First-principles data

HISS predicts that rhombohedral Zn₂SnSiO₆ in R3 has a V/N of 9.6 Å3/atom.